Formula & Space group & System & Theory & Remark & Result \\
\hline
Hf8C3N3S2 & P-3m1 & neutral vacant C site (site 2 of 2), 48-atom cell, from the pure elements & PET-OMAD-S (machine-learned potential) & - & ΔEf 2.2 eV \\
Y5Ru4Ga & P4/mmm & (101) face, 13.3 Å film & r²SCAN & - & work function Φ 3.5 eV \\
ordered Hg0.25Zn0.75S0.25Se0.75 & Cm & - & EV93 & - & calculated band-gap energy 1.2 eV \\
Pd4Ni & - & (001)-oriented film, about 9 Å thick ({100} on the underlying cubic axes), with Pt for the outermost Pd & LDA & - & magnetization M 0.3 Bohr magnetons per atom \\
Cu3NiSe4 & P-43m & - & MACE-MPA-0 (machine-learned potential) & - & volume per atom 22 Å³ per atom \\
Mg2Au3Ag3 & Immm & (010) face, 9.6 Å film & GGA-PBEsol & - & work function Φ 4.4 eV \\
YBiO4 & I4_1/amd & - & HSE & - & formation energy per atom -1.9 eV per atom \\
Y8CoIn3 & P6_3mc & neutral interstitial O, 24-atom cell, from the pure elements & HSE & doubtful: it includes the strain energy of another functional's geometry & ΔEf -4.2 eV \\
Mg2TaN3 & C2/m & - & HSE & - & electron effective mass 0.39 m₀ \\
La4N2O3 & C2/m & (010) surface, 3.7 Å film & r2SCAN+rVV10 & - & IP 2.9 eV \\
Ti4C3Bi & R-3m & (11-20) face, 7.9 Å film & HSE & - & work function Φ 3.6 eV \\
CoRhF6 & R-3 & (11-20) surface, 12.4 Å film & CHGNet 0.3.0 (machine-learned potential) & - & surface energy γ 0.5 J/m² \\
Sn5Se6 & C2/m & (010) face, 6.1 Å film & r²SCAN & - & work function Φ 4.6 eV \\
NbW3Mo2 & Imma & (110) face, 8.1 Å film & SevenNet-l3i5 (machine-learned potential) & - & surface energy γ 3.8 J/m² \\
SrAuCuGe2 & I-4m2 & - & r2SCAN+SOC & - & formation energy per atom -0.5 eV per atom \\
InAl2P2Sb & Imm2 & (010) surface, 12.4 Å film & r2SCAN+D3(BJ)-ATM & - & E_vac − E_CBM 4.2 eV \\
V4Ni2P3 & Amm2 & (010) surface, 20.9 Å film & HSE & - & calculated band-gap energy 0.0 eV \\
Rb5RhSeO2 & P4/mmm & neutral Rb vacancy (13-fold site), 36-atom cell & r²SCAN & - & total magnetic moment per cell 7 μB; highest spin moment of any atom 1.339 μB \\
LaCdInGaAl4 & P4mm & - & GGA-PBEsol & - & volume per atom 21 Å³ per atom \\
HfTe2Cl2 & C2/m & (001) face, 12.9 Å film & GGA-PBEsol & - & IP 5.1 eV \\
NbFeIr2 & P4/mmm & neutral Fe on the Ir site, 32-atom cell & TM & - & density of states N(E) averaged over approximately EF ± 0.4 eV 0.748 states/eV per atom; DOS spin polarization near EF -19.13 %; total magnetic moment per cell 16.18 μB; highest spin moment of any atom 2.261 μB \\
MnPt3O8 & R-3m & two-dimensional (2D) nanosheet, 2 layers & HSE & not the ground state & calculated band-gap energy 2.8 eV \\
ordered Ga0.25Al0.75As & P3m1 & neutral vacant As site (site 4 of 8), 64-atom cell & r²SCAN & - & highest spin moment of any atom 0.093 μB \\
kotulskite (PdTe) & P6_3/mmc & Hf dopant on a Pd site, 1 in 16 & r²SCAN & - & substitution energy E_sub -0.8 eV \\